Formula; Space group; Theory; Result
Mg₄GeSnO₈; P3m1, No. 156; HSE06@PBE; calculated minimum direct energy gap 4.244 eV
MoVS4; P-3m1; LAK; magnetic moment 0.16 μ_B/atom